Calculated properties

At the r²SCAN with independent particles and HSE06's gap, where absorption reaches 1 per μm level, LiGe2N3 (Cmc21) (gap: HSE06, wavelength: 589, thickness: 500) (remark: 0.70 eV above the gap) shows a threshold energy hν for an absorption coefficient of 1 per micron of 2.77 eV.
According to perturbation theory (r²SCAN), MgHgO2 (R-3m) (temperature: 300, bands: hse06, carriers: holes, doping: 19) has an ε_inf specified in the AMSET settings of 4.8.